First-principles data

compound  space group  system  theory  result
BeGeSb2  I-42d  -  r2SCAN+rVV10 and r2SCAN  directionally averaged high-frequency permittivity 14.20
SrTiO3  R-3c  electrons  HSE06+SOC  Seebeck coefficient α for a doping density of 1e+18/cm³ at 600 K -698 μV/K; Seebeck coefficient α for a doping density of 1e+19/cm³ at 600 K -500 μV/K; Seebeck coefficient α for a doping density of 1e+20/cm³ at 600 K -305 μV/K; Seebeck coefficient α for a doping density of 1e+21/cm³ at 600 K -131 μV/K
ordered Cd$_{0.5}$Zn$_{0.5}$O  Pna2$_1$  calculated at 300 K  r²SCAN  frequency below which phonons contribute 50% of κ$_L$ in 100 nm grains 69 cm-1; frequency below which phonons contribute 90% of κ$_L$ in 100 nm grains 166 cm-1
Sr$_2$MnSbO$_6$  I4/m  -  r2SCAN+U  Sr c-axis RMS displacement at 298 K 0.084 Å; rms displacement of Sr perpendicular to c at 298 K 0.079 Å; Mn c-axis RMS displacement at 298 K 0.074 Å; rms displacement of Mn perpendicular to c at 298 K 0.053 Å; Sb c-axis RMS displacement at 298 K 0.053 Å; rms displacement of Sb perpendicular to c at 298 K 0.052 Å
Zn$_2$SiSe$_4$  I-42m  conduction electrons  HSE06+SOC  Seebeck coefficient α for a doping density of 1e+18/cm³ at 300 K -305 μV/K; Seebeck coefficient α for a doping density of 1e+19/cm³ at 300 K -129 μV/K; Seebeck coefficient α for a doping density of 1e+20/cm³ at 300 K -35 μV/K
ilmenite CoTiO$_3$  -  -  r2SCAN+U  gravimetric heat capacity at constant volume (298 K) 0.612 J/(g K)
La$_2$Ti$_4$O$_{11}$  C2/c  p-type transport  HSE06+SOC  Seebeck coefficient α for a doping density of 1e+18/cm³ at 900 K 832 μV/K; Seebeck coefficient α for a doping density of 1e+19/cm³ at 900 K 634 μV/K; Seebeck coefficient α for a doping density of 1e+20/cm³ at 900 K 435 μV/K; Seebeck coefficient α for a doping density of 1e+21/cm³ at 900 K 239 μV/K
Sc$_2$WO$_6$  P4$_2$/mnm  p-type transport  r2SCAN+SOC  Seebeck coefficient α for a doping density of 1e+18/cm³ at 600 K 678 μV/K; Seebeck coefficient α for a doping density of 1e+19/cm³ at 600 K 480 μV/K; Seebeck coefficient α for a doping density of 1e+20/cm³ at 600 K 284 μV/K; Seebeck coefficient α for a doping density of 1e+21/cm³ at 600 K 110 μV/K
CaGeIrO$_6$  P-31c  calculated at 600 K  r²SCAN  frequency below which phonons contribute 50% of κ$_L$ in 100 nm grains 84 cm-1; frequency below which phonons contribute 90% of κ$_L$ in 100 nm grains 177 cm-1
Hf$_3$Te$_2$  I4/mmm  -  r2SCAN+rVV10  rms atomic displacement of hafnium per Cartesian direction at 0 K 0.031 Å; rms atomic displacement of tellurium per Cartesian direction at 0 K 0.035 Å
Bi3TiO7  C2221  -  r²SCAN  E$_{form}$ -1.75 eV atom⁻¹
SnTeSe4  C2/m  at 300 K  r2SCAN+rVV10  phononic part of the thermal conductivity for heat flow along the crystallographic a axis 1.2 W m-1 K-1; lattice thermal conductivity κ$_l$ in the b direction 5.4 W m-1 K-1; lattice part of the thermal conductivity along c 4.9 W m-1 K-1